DFT results

Compound & Symmetry & Case & Functional & Remark & Result \\
\hline
MgO & Fm-3m & interstitial Mn & DD-RSH-CAM & a lower state may be missing; less sure for a partly filled d or f shell; the host's gap may be too wide; this method missed its lab check & ε(3+/2+) − Ev 2.79 eV; Ec − ε(3+/2+) 5.74 eV; ε(2+/+) − Ev 5.57 eV; Ec − ε(2+/+) 2.95 eV; ε(+/0) − Ev 7.53 eV; Ec − ε(+/0) 1.00 eV \\
monoclinic ZrO2 & P21/c & K on Zr's site & r2SCAN with HSE06 band edges & a charge may not be stable; the host's gap may be too narrow; the carriers probably lie mostly on the host's atoms & ε(0/−) − Ev 1.25 eV; Ec − ε(0/−) 3.96 eV \\
monoclinic HfO2 & P21/c & Se on O's site, on the O site with 3 Hf neighbours at a mean 2.08 Å, net spin 0 μB at charge 0 and 1 μB at charge -1 & r2SCAN & one charge would lose its carrier to a band; this method missed its lab check & ε(0/−) − Ev 4.66 eV; Ec − ε(0/−) -0.07 eV \\
Pd interstitial inside the layer of free-standing monolayer 2H-WSe2 & - & - & rev-vdW-DF2 & the same atoms are lower as another defect; such values missed their lab check & ε(0/−) − Ev 1.43 eV; Ec − ε(0/−) 0.17 eV; Fermi-level position of the 0/-1 charge-state transition, with the vacuum level as zero -3.89 eV; ε(−/2−) − Ev 1.41 eV; Ec − ε(−/2−) 0.19 eV; Fermi-level position of the -1/-2 charge-state transition, with the vacuum level as zero -3.91 eV \\
Ge4Se3S & P-1, #2 & C at the S position (CS), an ordered alloy & HSE06 & may be too deep; a charge may not be stable; a less sure level & ε(0/−) − Ev 0.29 eV; Ec − ε(0/−) 1.18 eV \\
free-standing ML β-ZrNCl containing one Zr_Cl point defect & - & - & r2SCAN+rVV10 + spin-orbit coupling & depends on the cell's size; a carrier spreads over the cell; such values missed their lab check & ε(2+/+) − Ev 1.24 eV; Ec − ε(2+/+) 0.95 eV; Fermi-level position of the +2/+1 charge-state transition, with the vacuum level as zero -5.70 eV \\
hafnium zirconate (HfZrO4) & Cmmm, #65 & La at the Zr position (LaZr) & DD-RSH-CAM & less sure for a partly filled d or f shell; a lower state may be missing; the carriers may be the host's own; a charge may not be stable; this method missed its lab check & ε(+/0) − Ev 0.90 eV; Ec − ε(+/0) 5.55 eV \\
Re-for-Zr substitution in a freestanding 1T-phase ZrS2 monolayer & - & - & dielectric-dependent range-separated hybrid r2SCAN & the defect holds the carrier little better than the perfect sheet does; such values missed their lab check & ε(2+/+) − Ev 0.40 eV; Ec − ε(2+/+) 2.46 eV; Fermi-level position of the +2/+1 charge-state transition, with the vacuum level as zero -7.11 eV \\
4H-SiC & P63mc & Cd on C's site, on the 2b site with 4 Si neighbours at a mean 1.88 Å & DD-RSH-CAM & a charge may not be stable & ε(−/2−) − Ev 3.17 eV; Ec − ε(−/2−) 0.17 eV \\
beta-Si3N4 & P63/m & interstitial Au, net spin 1 μB at charge 0 and 0 μB at charge -1 & r2SCAN & this method missed its lab check & ε(0/−) − Ev 2.71 eV; Ec − ε(0/−) 2.28 eV \\
elemental silicon (Si) & - & interstitial Rh (Rh_i), in its lowest form at each charge & r2SCAN & - & ε(+/0) − Ev 0.01 eV; pressure coefficient of the (+1/0) transition level relative to the valence band maximum -7 meV/GPa; pressure dependence of the (+1/0) level depth below EC, d(EC − ET)/dP -11 meV/GPa \\
2H-MoS2 & P63/mmc & Na on Mo's site & r2SCAN+rVV10 with HSE06 band edges & a charge may not be stable; a lower state may be missing; an unsure finite-size correction & ε(2−/3−) − Ev 1.42 eV; Ec − ε(2−/3−) 0.06 eV \\
α-tin(II) oxide & P4/nmm, #129 & Ga at the Sn position (GaSn) & DD-RSH-CAM & an unsure finite-size correction; may be too deep; a charge may not be stable; the host's gap may be too wide; a less sure level; this method missed its lab check & ε(+/0) − Ev 0.03 eV; Ec − ε(+/0) 0.47 eV \\
GeSi3 & P-4m2, #115 & I at the Ge position (IGe), an ordered alloy & G0W0@r2SCAN + r2SCAN relaxation energies & not converged with the cell's size; not checked against measurements & ε(+/0) − Ev 0.84 eV \\
substitutional nitrogen impurity (N_O) in an amorphous oxide of In and Zn in the atomic ratio 2:1 & - & at an O site originally bonded to Zn at 1.96 Å, Zn at 2.04 Å, In at 2.13 Å, In at 2.20 Å & r2SCAN & a learned potential made the glass; not checked against measurements, and a related check on crystals missed; one site in one model & ε(+/−) − Ev 0.43 eV \\
carbon (C) & Fd-3m, #227 & Ag at a substitutional site (AgC) & r2SCAN with HSE06 band edges & less sure for a partly filled d or f shell; an unsure finite-size correction; the host's gap may be too narrow & ε(2+/+) − Ev 0.60 eV; Ec − ε(2+/+) 4.69 eV \\